Computed values

1. amorphous SiO2 with 4.1 OH per nm², reaction O-H* + SiMe3(NEt2) → O-SiMe3* + HNEt2 (SiMe3(NEt2) = (diethylamino)trimethylsilane), 1.45 nm² cell: r2SCAN+rVV10 (remark: one patch of a glass that a learned potential made; the reference surface relaxed to a lower form; the slab has a lower form) length of the new Si-O bond in the product 1.69 Å